Computed values

| compound | case | method | remark | result |
|---|---|---|---|---|
| interstitially incorporated O2 molecule in amorphous indium-zinc oxide (In:Zn molar ratio of 1:2) | E_C − E_F = 0 eV, reference: O2(g) | HSE06 (relaxed in HSE06) | a learned potential made the glass; not checked against measurements, and a related check on crystals missed; without dispersion | site-to-site standard deviation of the formation energy E_f in the 0 charge state (sites beside voids) 0.30 eV; site-to-site standard deviation of the formation energy E_f in the -1 charge state (sites beside voids) 0.30 eV; site-to-site standard deviation of the formation energy E_f in the -2 charge state (sites beside voids) 0.28 eV |
| interstitial H2 in low-density a-InGaZnO4 (4.75 g/cm³) | E_C − E_F = 0 eV, reference: H2(g) | HSE06 (relaxed in HSE06) | a learned potential made the glass; not checked against measurements | σ(E_form) over void-adjacent sites (intact H2, q = 0) 0.03 eV |
| interstitial N2 in amorphous InGaZnO_x (In:Ga:Zn = 3:2:1) | E_C − E_F = 0 eV, reference: N2(g) | HSE06 (relaxed in HSE06) | a learned potential made the glass; not checked against measurements; without dispersion | site-to-site standard deviation of the formation energy E_f in the 0 charge state (sites beside voids) 0.46 eV |
| interstitially incorporated N2 molecule in amorphous indium-zinc oxide (In:Zn molar ratio of 2:1) | E_C − E_F = 0 eV, reference: N2(g) | DFT (r2SCAN) | a learned potential made the glass; not checked against measurements; without dispersion | site-to-site standard deviation of the formation energy E_f in the 0 charge state (sites beside voids) 0.36 eV |